PBEsol on rescaled r2SCAN geometries predicts that the Zr_Cu–F_Cu defect pair in Cu [#225] (separated by 2.05 Å, their lattice sites by 2.53 Å, 4 host atoms adjacent to both, 108-site supercell) (remark: the same calculation in r2SCAN missed its lab check on indium's pairs in Cu and Ag; the interaction reaches far, so further shells and periodic images may matter) has an E_bind (> 0 attractive, < 0 repulsive) of 0.946 eV.
RPBE on rescaled r2SCAN geometries predicts that interstitial H paired with Ta substituting for Mo in Mo [#229] (1.90 Å pair in a 108-site cell, 2 host atoms common to both first shells, H–Mo coordination number 3) (remark: not checked against measurements) has an E_bind (> 0 attractive, < 0 repulsive) of 0.034 eV.